Simulation summary

F2 adsorbed on the clean Co(0001) surface, coverage 1.19 per nm², reacted: split into 2 × F (on Co), 1 F-F bond opened by rev-vdW-DF2 -> minimum F-Co distance between adsorbate F and surface Co 2.02 Å